{"compound": "a-Al2O3/a-SiO2 interface with a nearby oxygen vacancy", "system": "site in the amorphous Al2O3 film, 1.2 Å off interface 2, CN = 2 (Al)", "method": "r²SCAN", "remark": "one site in one model; shallow levels aren't counted; includes a wider rearrangement of the stack; a lower structure may be missing", "equilibrium charge state for E_F = E_VBM of a-Al2O3 [e]": 2, "stable charge q with the Fermi energy at the amorphous Al2O3 conduction-band edge [e]": 0.00}